Computed values

Calculations on CuAl [P4/mmm] with r2SCAN yield a ρλ along the worst axis of 10.8 ×10⁻¹⁶ Ω m².
Calculations on InPtRuSc [F-43m, No. 216] with r2SCAN yield a reflectance (λ = 450 nm) of 46 %, a reflectance (λ = 550 nm) of 43 %, a reflectance (λ = 633 nm) of 47 % and a reflectance (λ = 650 nm) of 48 %.
With r2SCAN, we obtain for Np₂SrCs₃O₉ [P-3m1, No. 164] a magnetic moment per atom of 0.0 Bohr magnetons per atom.
With r2SCAN shifted to the HSE06 gap, we obtain for K2Pb(SeO4)2 [R-3m] a zero-frequency electronic refractive index of 1.79, an electronic contribution to the dielectric constant of 3.21, a real part of the complex refractive index at 589 nm of 1.82, a Δn(λ → ∞) of 0.004, a Δn at 589 nm of 0.002 and a V_d of 41.
With r2SCAN, we obtain for Al₂Pd₃Sr [P6/mmm, No. 191] an unscreened Drude plasma energy of 5.04 eV, a minimum Drude plasma frequency over polarization directions of 2.46 eV, a position of the lowest plasmon resonance of 11.92 eV, a localized surface plasmon resonance quality factor −ε_1/ε_2 at 633 nm of 1.3, a solar energy absorption of an opaque layer of 33 % and a fraction of daylight transmitted by a 10-nm-thick film of 41 %.
Calculations on Sn₄Pd₂Rh [C2/m, No. 12] with r2SCAN yield an optical dielectric constant (real part, 633 nm) of -3.5 and an ε″(633 nm) of 19.
Calculations on ordered MgIn₀.₂₅Ga₃.₇₅ [P4/mmm, No. 123] with r2SCAN yield a reflectance (λ = 450 nm) of 89 %, a reflectance (λ = 550 nm) of 90 %, a reflectance (λ = 633 nm) of 90 % and a reflectance (λ = 650 nm) of 90 %.
With r2SCAN, we obtain for CaMg6In6 [Immm] a volume-normalized absorption cross section of a small nanosphere in water (400–700 nm) of 8.5 μm²/μm³ and a volume-normalized absorption cross section of a small nanosphere in water (700–1350 nm) of 2.7 μm²/μm³.